{"formula": "C8H14O12Sr2", "sg": "P21/c", "xc": "r²SCAN+rVV10 shifted to the HSE06 gap", "refractive index for 589 nm light polarised at an angle of 59° to the a-axis": 1.57, "refractive index n along [010] at λ = 589 nm": 1.58, "refractive index at 589 nm at 21° to the c axis": 1.66}
{"formula": "orthorhombic Ba3Mg4Pd4", "sg": "Immm", "xc": "r²SCAN", "product of resistivity and electron mean free path along the least favourable axis [×10⁻¹⁶ Ω m²]": 45.7}
{"formula": "WRh4Ir2Pt2", "sg": "C2/m", "xc": "r²SCAN", "shear modulus [GPa]": 158, "elastic modulus [GPa]": 403, "ν": 0.28, "calculated density [g cm⁻³]": 17.6, "bulk modulus [GPa]": 298, "A^U": 0.20}
{"formula": "rhombohedral Ca4Mg3In", "sg": "R-3m", "xc": "r²SCAN", "remark": "metallic, and in good metals electrons carry most of the heat", "Pugh's ductility index (B/G)": 1.75, "longitudinal speed of sound [km/s]": 4.64, "transverse speed of sound [km/s]": 2.64, "vm [km/s]": 2.94, "Debye temperature θD [K]": 280, "glass limit of κ_lat [W m⁻¹ K⁻¹]": 0.57}
{"formula": "NbCuZnIn", "sg": "Pmmm", "xc": "r²SCAN", "average Bader volume of Nb [Å³]": 16.1, "average Bader volume of Cu [Å³]": 15.0, "average Bader volume of Zn [Å³]": 15.0, "average Bader volume of In [Å³]": 18.5}
{"formula": "ScAg2Ga", "sg": "P63/mmc", "xc": "r²SCAN", "ħω_p [eV]": 4.34, "square root of the mean-square Fermi velocity [×10⁵ m/s]": 4.81, "product of electrical resistivity ρ and carrier mean free path λ [×10⁻¹⁶ Ω m²]": 13.8, "smallest principal plasma frequency [eV]": 3.29, "largest principal plasma frequency [eV]": 4.77, "ρλ product along the best axis [×10⁻¹⁶ Ω m²]": 12.2}
{"formula": "tetragonal SrSnF4", "sg": "P4/mmm", "xc": "r²SCAN shifted to the HSE06 gap", "long-wavelength refractive index": 1.70, "clamped-ion dielectric permittivity ε(∞)": 2.89, "RI at 589 nm": 1.73, "birefringence Δn at long wavelengths": 0.008, "589 nm birefringence": 0.010, "Abbe number Vd": 31}
{"formula": "triclinic C24H30Cl4N4O2", "sg": "P-1", "xc": "r²SCAN + SOC", "valence-band spin splitting Δv [meV]": 0.00, "valence-band linear Rashba/Dresselhaus spin-splitting coefficient [eV Å]": 0.00, "SOC-induced conduction-band spin splitting [meV]": 0.00, "SOC-induced spin-splitting parameter α (conduction band) [eV Å]": 0.00}